Computed values

HfZr₃N₄ (space group Pmmm), carbon incorporated on the nitrogen sublattice (C(N)) (site 3 of 3), 1 in 16; PBE; density of states within about 0.4 eV of the Fermi level: 0.312 states/eV per atom
GeSi₂C₂Sn (space group I4̄m2), gallium incorporated on the germanium sublattice (Ga(Ge)), 1 in 5; PBE+D3; density of states within about 0.4 eV of the Fermi level: 0.203 states/eV per atom
K3Li (space group Fm-3m); r2SCAN; density of states within about 0.4 eV of the Fermi level: 0.675 states/eV per atom; energy of mixing from K and Li in the Im-3m structure: 99.08 meV/atom
Hf₂ZrTi₂N₅ (space group I4/mmm), oxygen incorporated on the nitrogen sublattice (O(N)) (next to 4 Hf, 1 Ti and 1 Zr), 10% O; PBE; density of states within about 0.4 eV of the Fermi level: 0.387 states/eV per atom